PBEsol ΔSCF on r2SCAN+rVV10 geometries run on clean C54-TiSi2(001), surface Ti atom (bonded to 7 Si, and to Cl of the adsorbate; level with the adsorbate-free surface's top heavy atom) beside adsorbed atomic Cl, adsorbate coverage of 0.64 per nm² (remark: its lab check passed, but had no case like this; the thin slab distorts; the surface is metastable, as it has a lower form; includes a rearrangement of the slab; its calibration, in a metal, may not carry over; a bond of the surface opens) finished: core-level Ti 2p3/2 binding energy (from the Fermi level, calibrated to one measured line) = 453.92 eV
RPBE ΔSCF on r2SCAN+rVV10 geometries run on TiN(111) covered by 2/3 ML O + 1/3 ML OH, both on the N sites that continue the bulk lattice, surface Ti atom (bonded to 3 O, and to O and C of the adsorbate; 0.7 Å above the adsorbate-free surface's top heavy atom) beside intact adsorbed hexafluoroacetylacetone (enol), adsorbate coverage of 1.08 per nm² (remark: its lab check passed, but had no case like this; an idealized termination; its calibration, in a metal, may not carry over; a bond of the surface opens) finished: core-level Ti 2p3/2 binding energy (from the Fermi level, calibrated to one measured line) = 455.45 eV
PBEsol ΔSCF on r2SCAN geometries run on TiN(001)/monoclinic HfO2(010)/TiN(001) capacitor with excess oxygen (3.7 atoms/nm²), Ti atom (bonded to 5 N at 1.94 to 2.15 Å; 2.3 Å from the defect's centre; in the electrode's outer plane) at an O vacancy (2.0 Å into the monoclinic HfO2(010) from the electrode's outer plane) in a stack (remark: atoms' shifts narrowly missed their lab check; one small model of the interface; a lower structure may be missing) finished: core-level Ti 2p3/2 binding energy (from the Fermi level, calibrated to one measured line) = 455.51 eV, core-level Ti 2p binding-energy shift (relative to the mean line inside the electrode without the defect) = 0.08 eV, initial-state part of the Ti 2p shift (relative to the mean line inside the electrode without the defect) = 0.02 eV, final-state (screening) part of the Ti 2p shift (relative to the mean line inside the electrode without the defect) = 0.06 eV